Mn1 Ta4 (101) (space group I4/m, no. 87), 8.6 Å thin film by HSE => electronic density of states near the Fermi level (within about 0.2 eV) 0.645 states/eV per atom
CaPbSn2Te4 (space group Imma) by r²SCAN => calculated energy band gap 0.75 eV
Nb1 O4 Rh1 (001) (space group P2/c, no. 13), 7.7 Å thin film by HISS (remark: doubtful: it includes the strain energy of another functional's geometry) => surface formation energy 1.72 J/m^2
Mg2LaCo9 (space group C2/m), neutral Mg vacancy, 36-atom cell, from the pure elements by PET-OMat-S (machine-learned potential) => defect formation energy 2.53 eV
Ti4RhCo (space group P4/mmm) by PBEsol+SOC (remark: doubtful) => highest spin moment of any atom 0.092 Bohr magnetons
Cl1 Cs2 H1 O1 (010) (space group P2$_{1}$/m, no. 11), 9.3 Å thin film by revTPSS (remark: doubtful: it includes the strain energy of another functional's geometry) => surface formation energy 0.13 J/m^2
Rb2GeClBr3 (space group Immm), (100) surface, 10.3 Å film by HSE => CBM depth below vacuum 2.96 eV
Ag1 H2 O5 S1 (space group P$\bar{1}$, no. 2), neutral Ag-site vacancy (site 2 of 2), 36-atom host supercell by HSE => calculated occupied-unoccupied gap 1.298 eV, total magnetization of the cell 1 Bohr magnetons, highest spin moment of any atom 0.537 Bohr magnetons
Ge1 Mg3 Pt12 (space group P4/mmm, no. 123), neutral Pt-on-Mg antisite (site 1 of 2), 32-atom host supercell by r²SCAN => electronic density of states near the Fermi level (within about 0.4 eV) 0.730 states/eV per atom
Sc6IrCo5 (space group C2/m), Pt substituting for Co (site 1 of 3), 1 in 15 by r²SCAN => electronic density of states near the Fermi level (within about 0.4 eV) 0.428 states/eV per atom, spin polarization near the Fermi level 2.40 %, highest spin moment of any atom 1.173 Bohr magnetons
Li8Rh4AlGa3 (space group P-43m), Hg substituting for Ga, 1 in 6 by r²SCAN => substitution energy 1.03 eV
Co1 Si1 Ti1 (space group P$\bar{6}$2m, no. 189), Pt substituting for Si (next to 3 Co and 6 Ti), substituted fraction x = 1/9 by SOGGA11 (remark: doubtful: the average over energy may be far from the value at the Fermi level itself, and can even change the other way) => electronic density of states near the Fermi level (within about 0.4 eV) 0.763 states/eV per atom
B1 Pd2 (001) (space group Pnnm, no. 58), 6.2 Å thin film by HSE => calculated energy band gap 0.00 eV
Al3 In3 N1 P5 (space group P3m1, no. 156), Fe substituting for Al (site 1 of 3), substituted fraction x = 1/9 by PET-OMat-S (machine-learned potential) => substitution energy 2.21 eV
C2 Mo3 W1 (space group P2, no. 3), neutral Mo self-interstitial, supercell size: 24 atoms, reference: pure elements by PET-OMat-S (machine-learned potential) => defect formation energy 6.08 eV
Bi1 Nb1 Ti2 Zr4 (space group Amm2, no. 38) by PET-OMat-S (machine-learned potential) => bulk modulus B$_{0}$ 93 GPa
Mn1 Ni1 S4 (space group C2/m, no. 12) by HSE => magnetization M 0.50 μB per atom
L12 TiIr$_{3}$, Hf substituting for Ti, substituted fraction x = 1/8 by HSE12s => electronic density of states near the Fermi level (within about 0.4 eV) 0.522 states/eV per atom
As1 Au2 Ba2 Sn1 (space group P$\bar{6}$m2, no. 187), Zn substituting for As, substituted fraction x = 1/4 by r²SCAN (remark: doubtful) => substitution energy 1.35 eV
Ge6 Nb1 Ti2 (space group C222, no. 21) by PET-OMAD-S (machine-learned potential) => frequency of the lowest Γ-point optical mode (negative values denote imaginary frequencies) 93.74 1/cm
Hf1 Mo2 Nb6 (001) (space group C2/m, no. 12), 9.3 Å thin film by HISS => calculated energy band gap 0.00 eV
Fe1 Mn4 Ni5 (110) (space group C2/m, no. 12), 7.7 Å thin film by HSEsol (remark: doubtful: it includes the strain energy of another functional's geometry) => surface formation energy 2.10 J/m^2
Rb3K2CuSb2 (space group R-3m) by r²SCAN => cell length a 6.075 Å, lattice parameter c 28.35 Å
Pt5NiGe3 (space group Cm), neutral Ge-on-Pt antisite (site 3 of 3), 27-atom cell by r²SCAN (remark: doubtful: a reported test of magnetic order or of stability may not show what is said of it) => maximum atomic displacement in the host lattice 0.910 Å